Calculated properties

We ran PBEsol on Ni (Fm-3m) (+0.75% uniaxial strain along [111]) and found that its net magnetic moment μ is 0.6 Bohr magnetons per atom. When unstrained Ni (Fm-3m) is measured, the saturation moment per atom is 0.6 μB (bulk value). When Hf2MnIr2NiAl2 (P-4m2) is calculated with r2SCAN, the C33 is 287.9 GPa, the C44 is 101.5 GPa, the ν (Hill average) is 0.314, the aggregate compressional wave velocity VP is 5.021 km/s, the transverse elastic wave velocity in the polycrystal is 2.617 km/s and the Debye temperature derived from elastic moduli is 355.6 K. When arsenic monoselenide (Cmc21, orthorhombic) (under 4.5 GPa) is calculated with rSCAN, the DOS within ~0.4 eV of EF is 0.335 states/eV per atom. When AlCoFe (I4mm, tetragonal) is calculated with r2SCAN (remark: doubtful), the frequency of the lowest Γ-point optical mode (negative values denote imaginary frequencies) is 251.5 cm-1.